Calculated properties

We ran MACE-MPA-0 (machine-learned potential) on LaLi3Al2 (P6/mmm) (+1% uniaxial strain along [11-20], other dimensions held) and found that its strain energy is 0.272 meV atom⁻¹ and its σ (uniaxial, tension positive) is 0.411 GPa. We ran r²SCAN+rVV10 on Zr2HfS2Se4 (P3m1) (+0.75% biaxial strain in the (0001) plane) and found that its a is 3.764 angstrom, its c is 18.20 angstrom, its density is 5.508 g/cc, its mean nearest-neighbour (NN) spacing is 2.634 angstrom, its d_min(Hf–first shell) is 2.556 angstrom and its largest Hf–ligand distance in the first coordination shell is 2.682 angstrom.